Computed values

[DFT-r2SCAN] Hf5ZrZn6 (Immm, No. 71): Re(ε) at 633 nm = 6.5, ε″(633 nm) = 27
[DFT-r2SCAN] ScPt2B (P6_222, No. 180): Re(ε) at 633 nm = 6.2, ε″(633 nm) = 23
[DFT-r2SCAN] YAg5Ga7 (Imm2, No. 44): Re(ε) at 633 nm = -16, ε″(633 nm) = 26
[DFT-r2SCAN] SrCa2Pd2Pt7 (R-3m, No. 166): Re(ε) at 633 nm = -9.7, ε″(633 nm) = 25
[DFT-r2SCAN] Mg4Ag2Zn (R-3m, No. 166): Re(ε) at 633 nm = -19, ε″(633 nm) = 28
[DFT-r2SCAN] NpOSe (P4/nmm, No. 129): Re(ε) at 633 nm = 8.3, ε″(633 nm) = 8.1
[DFT-r2SCAN] Y3Zr2TaN6 (C2/m): Re(ε) at 633 nm = -7.5, ε″(633 nm) = 2.3
[DFT-r2SCAN] BaGeSi (Pmmm): Re(ε) at 633 nm = 7.4, ε″(633 nm) = 10
[DFT-r2SCAN] MgGaSn (I4mm, No. 107): Re(ε) at 633 nm = -40, ε″(633 nm) = 31
[DFT-r2SCAN] La2Pt4P3 (I-4m2, No. 119): Re(ε) at 633 nm = 5.2, ε″(633 nm) = 15
[DFT-r2SCAN] NaDyPd6O8 (Pm-3, No. 200): Re(ε) at 633 nm = 0.83, ε″(633 nm) = 13
[DFT-r2SCAN] ScRh4ZnAl2 (P4/mmm, No. 123): Re(ε) at 633 nm = 4.5, ε″(633 nm) = 18